First-principles data

formula	system	method	remark	result
AlMe3 adsorbed on Mo(110), with half a layer of O in threefold hollows (2×1)	coverage 0.89 per nm², intact	r²SCAN+rVV10	at best metastable, as a reacted form is lower in r2SCAN+rVV10	Bader net charge on the adsorbed molecule or its fragments 0.26 e; ΔΦ_ads -0.21 eV
CCHCHCHCCC adsorbed on NiAl(110) exposing both Al and Ni atoms	-	rev-vdW-DF2	-	net adsorbate charge (Bader partitioning of the electron density) -2.68 e; ΔWF on adsorption, 0.94 nm² per adsorbate -0.55 eV; highest-frequency harmonic mode of the adsorbate 3077 cm^-1
ring fragment cyclo[C(CH(CH3)2)CHCC(CH3)(O)CHCH] adsorbed on the Ru(10-15) facet	-	rev-vdW-DF2	-	net adsorbate charge (Bader partitioning of the electron density) -1.10 e; ΔWF on adsorption, 1.69 nm² per adsorbate -0.66 eV; highest-frequency harmonic mode of the adsorbate 3031 cm^-1
Ni(CH2CHCH2)(CH2CCH2) adsorbed on Si-terminated NiSi2(111)	-	rev-vdW-DF2	-	net adsorbate charge (Bader partitioning of the electron density) -1.24 e; ΔWF on adsorption, 1.15 nm² per adsorbate -0.59 eV; highest-frequency harmonic mode of the adsorbate 3115 cm^-1
Hf(MeCp)2Me(OMe) adsorbed on hydroxylated monoclinic HfO2(-111), with 2.3 terminal OH and 2.3 bridging OH per nm²	coverage 0.76 per nm², intact	r²SCAN+rVV10	-	Bader net charge on the adsorbed molecule or its fragments 0.05 e; change in vacuum level on adsorption -0.63 eV
Cl2 adsorbed on silicon (100)-(2×1) with one OH and one H on every dimer, the OH groups lined up on the same side of the row	coverage 0.85 per nm², intact	r²SCAN+rVV10	at best metastable, as a reacted form is lower in r2SCAN+rVV10	Bader net charge on the adsorbed molecule or its fragments -0.07 e; change in vacuum level on adsorption 0.19 eV
atomic carbon adsorbed on rhodium (111) with oxygen preadsorbed at 6.0 atoms/nm²	1.01 nm² cell	rev-vdW-DF2	-	net adsorbate charge (Bader partitioning of the electron density) -0.37 e; work-function difference between the surface with and without the adsorbate 0.09 eV; highest-frequency harmonic mode of the adsorbate 577 cm^-1
BN(ads) on CoSi2(111) with Si termination	-	rev-vdW-DF2	-	net adsorbate charge (Bader partitioning of the electron density) -1.49 e; ΔWF on adsorption, 1.12 nm² per adsorbate 0.01 eV; highest-frequency harmonic mode of the adsorbate 1520 cm^-1
CH2C(CH)OH on Ir(111)	-	rev-vdW-DF2	-	net adsorbate charge (Bader partitioning of the electron density) -0.21 e; ΔWF on adsorption, 1.03 nm² per adsorbate -0.58 eV; highest-frequency harmonic mode of the adsorbate 3584 cm^-1
SiF2I adsorbed on Si-terminated tetragonal WSi2(112)	-	rev-vdW-DF2	some starts fell apart, so it may be short-lived	net adsorbate charge (Bader partitioning of the electron density) -0.27 e; ΔWF on adsorption, 1.24 nm² per adsorbate 0.43 eV; highest-frequency harmonic mode of the adsorbate 877 cm^-1
HNEt2 adsorbed on bare Cu(111)	coverage 1.14 per nm², intact	r²SCAN+rVV10	-	Bader net charge on the adsorbed molecule or its fragments 0.06 e; ΔΦ_ads -1.31 eV
adsorbed AlCl3 on TMS-capped α-cristobalite SiO2(101), 2.4 O-TMS/nm² and 2.4 OH/nm²	coverage 0.61 per nm², intact	r²SCAN+rVV10	distant slab atoms move, so it may depend on the cell's size; one of several forms of this termination	Bader net charge on the adsorbed molecule or its fragments 0.03 e; change in vacuum level on adsorption 0.58 eV
EtCOOH adsorbed on fluorinated α-Al2O3(0001), with 15.3 bridging F per nm²	coverage 0.73 per nm², intact	r²SCAN+rVV10	-	Bader net charge on the adsorbed molecule or its fragments 0.02 e; change in vacuum level on adsorption -0.09 eV
H2S on the bare InAs(110) surface	coverage 0.64 per nm², intact	r²SCAN+rVV10	-	Bader net charge on the adsorbed molecule or its fragments 0.03 e; change in vacuum level on adsorption -0.11 eV
CN on Co(0001)	-	rev-vdW-DF2	-	net adsorbate charge (Bader partitioning of the electron density) -0.94 e; ΔWF on adsorption, 0.85 nm² per adsorbate 0.12 eV; highest-frequency harmonic mode of the adsorbate 1524 cm^-1
Ta((CH3)3CN)(N(CH3)2)(NH3) adsorbed on N-terminated ε-TaN(10-11)	-	rev-vdW-DF2	-	net adsorbate charge (Bader partitioning of the electron density) 0.02 e; ΔWF on adsorption, 1.96 nm² per adsorbate -1.04 eV; highest-frequency harmonic mode of the adsorbate 3408 cm^-1